First-principles data

compound  symmetry  case  method  remark  result
Ca<sub>6</sub>PbSBr<sub>6</sub>Cl<sub>6</sub>  R-3  temperature: 200  r2SCAN  -  lattice thermal conductivity in its best direction at 200 K by the Boltzmann equation in r2SCAN 1.35 W/(m K); lattice thermal conductivity in its worst direction at 200 K by the Boltzmann equation in r2SCAN 1.08 W/(m K); ratio of the best direction's lattice thermal conductivity to the worst's at 200 K by the Boltzmann equation in r2SCAN 1.25; mean lattice thermal conductivity with one isotope of each element at 200 K by the Boltzmann equation in r2SCAN 1.18 W/(m K); mean width of the phonons, as a share of their frequency, at 200 K by the Boltzmann equation in r2SCAN 2.1 %; share of the lattice thermal conductivity that is tunnelling between modes at 200 K by the Boltzmann equation in r2SCAN 13 %
Sc2RuPd  Fm-3m  -  PBEsol  -  phonon-limited resistivity at 300 K along the best direction 4.98 μΩ cm; ratio of the highest to the lowest resistivity by direction 1.00; phonon-limited resistivity at 77 K by Ziman's formula 0.70 μΩ cm; rise of the phonon-limited resistivity with temperature at 300 K 0.37 % per K; Drude lifetime of the electrons at 300 K 53.6 fs; plasma energy in PBEsol 4.28 eV
MgZnSi2O6  Pbcn  -  an optimally tuned hybrid with spin-orbit coupling  -  theoretical band gap 7.65 eV
Na<sub>2</sub>Ag  I4/mcm  -  r2SCAN  -  density 3.21 g/cm³; energy above competing phases 29 meV/atom; states at Fermi level 0.31 per eV per atom
LaBiOS2  P21/m  -  r2SCAN+rVV10  without LO-TO splitting  highest zone-center phonon frequency 503 cm⁻¹
Sr<sub>8</sub>Cu<sub>3</sub>In<sub>4</sub>N<sub>5</sub>  Immm  -  r2SCAN+rVV10  -  formation energy -0.66 eV per atom
PbTe  R-3m  temperature: 600, bands: hse06  Boltzmann transport with scattering in proportion to the density of states (r2SCAN's bands fitted to HSE06's, with spin-orbit coupling)  -  Seebeck coefficient without doping at 600 K, with scattering in proportion to the density of states -4 μV/K
KMgP  P4/nmm  -  r2SCAN+rVV10  -  net magnetic moment 0.00 μB per atom